First-principles data

HfZrS4 (space group P2/m), -1% uniaxial strain along [010]
functional: r2SCAN+D3(BJ)
calculated energy gap: 1.15 eV

orthorhombic ordered FrMnBr2.5Cl0.5 (space group Amm2, orthorhombic)
functional: HSE06
remark: not the ground state
calculated energy gap: 3.98 eV

monoclinic ordered InTe0.25Se0.5S0.25 (space group Pm, monoclinic)
functional: HSE06+D3(BJ)
calculated energy gap: 1.14 eV

hexagonal Mo4SnPN2 (space group P-6m2, hexagonal), on the lattice of Ti4SnPN2
functional: HISS
calculated energy gap: 0.00 eV

triclinic ordered Hf0.25Zr0.75O2 (space group P1, triclinic)
functional: HSE06
calculated energy gap: 5.29 eV

tetragonal InGa2Sb3 (space group I-4m2, tetragonal), at 3 GPa
functional: r2SCAN
calculated energy gap: 0.45 eV

tetragonal Sc3CdGa2 (space group P4/mmm, tetragonal)
functional: HSE06
calculated energy gap: 0.00 eV

monoclinic LuDyO4 (space group Cm, monoclinic)
functional: HSE06
remark: doubtful
calculated energy gap: 5.55 eV

monoclinic Cd2Mg4SOTe4 (space group C2, monoclinic)
functional: r2SCAN
calculated energy gap: 1.47 eV

monoclinic Tl3In2Cl2Br3 (space group Cm, monoclinic), -2.4% biaxial strain in the (001) plane
functional: HSE06
calculated energy gap: 2.29 eV

rhombohedral SrIrGe2 (space group R-3m, rhombohedral)
functional: r2SCAN+rVV10
calculated energy gap: 0.00 eV

NbSe2I2 (space group C2/m)
functional: HISS
calculated energy gap: 2.15 eV